Calculations on BaSr2Zn (P4mm, no. 99) with r²SCAN yield a DOS at EF of 0.70 per eV per atom.